DFT results

Task: estimate the HSE06 + spin-orbit coupling result for electrons in HfZr3S8 (space group R-3m).
Answer: thermopower S with 1e+18 carriers/cm³ at 900 K -691 uV/K, thermopower S with 1e+19 carriers/cm³ at 900 K -493 uV/K, thermopower S with 1e+20 carriers/cm³ at 900 K -298 uV/K and thermopower S with 1e+21 carriers/cm³ at 900 K -125 uV/K